Computed values

Ge$_{2}$SeTe (Pmc2$_{1}$, orthorhombic) by DFT-LDA => reciprocal of the direction-averaged inverse hole effective mass 0.429 mₑ
CsK2NaAu2As2 (Pm) by r2SCAN meta-GGA => reciprocal of the direction-averaged inverse hole effective mass 3.342 mₑ
Li$_{3}$AcBi$_{2}$ (P-3m1, trigonal) by r2SCAN meta-GGA => reciprocal of the direction-averaged inverse hole effective mass 0.239 mₑ
Ba$_{2}$As$_{3}$P$_{3}$ (Cm, monoclinic) by mBEEF => reciprocal of the direction-averaged inverse hole effective mass 0.970 mₑ, E$_{mix}$ (ref. BaP$_{3}$ and BaAs$_{3}$, both C2/m) 36.38 meV atom⁻¹
AgZnPS$_{3}$O (P1, triclinic) by HSE06 hybrid DFT => reciprocal of the direction-averaged inverse hole effective mass 1.088 mₑ, E$_{mix}$ (ref. AgZnPO$_{4}$ and AgZnPS$_{4}$, both I-4) 21.22 meV atom⁻¹
HfP$_{2}$O$_{6}$F$_{2}$ (P-3m1, trigonal) by DFT-LDA (remark: doubtful) => reciprocal of the direction-averaged inverse hole effective mass 2.171 mₑ
MgHfO$_{3}$ (R-3, rhombohedral) by TM (remark: doubtful) => reciprocal of the direction-averaged inverse hole effective mass 2.096 mₑ
InGaS$_{2}$ (P2$_{1}$/m, monoclinic) by r²SCAN+rVV10 => reciprocal of the direction-averaged inverse hole effective mass 0.600 mₑ
SiAsS (P-1, triclinic), nanosheet, 1-layer by revTPSS => reciprocal of the direction-averaged inverse hole effective mass 1.323 mₑ
InGa$_{5}$Se$_{2}$S$_{4}$ (Cm, monoclinic), nanosheet, 1-layer by r²SCAN+D3(BJ) (remark: doubtful) => reciprocal of the direction-averaged inverse hole effective mass 2.700 mₑ
SnSSe (C2/m, monoclinic), nanosheet, 2L by r²SCAN+D3(BJ) => reciprocal of the direction-averaged inverse hole effective mass 0.376 mₑ
CsRb$_{2}$Ag$_{3}$Bi$_{2}$ (R-3m, rhombohedral) by PBEsol+D3 => reciprocal of the direction-averaged inverse hole effective mass 0.509 mₑ
HfSeH$_{2}$ (R-3m, rhombohedral), nanosheet, 2L by rev-vdW-DF2 => reciprocal of the direction-averaged inverse hole effective mass 0.418 mₑ
BaGa$_{2}$Se$_{4}$ (Cccm, orthorhombic) by TASK => reciprocal of the direction-averaged inverse hole effective mass 0.766 mₑ
Na2MgSnSe4 (I-4) by r2SCAN meta-GGA => reciprocal of the direction-averaged inverse hole effective mass 0.650 mₑ, Hill shear modulus 7.30 GPa, E$_{Hill}$ 19.84 GPa, elastic modulus C$_{11}$ 50.77 GPa, elastic modulus C$_{12}$ 22.19 GPa
Sc2C3N6 (C2/m) by GLLB-SC (remark: doubtful) => reciprocal of the direction-averaged inverse hole effective mass 1.443 mₑ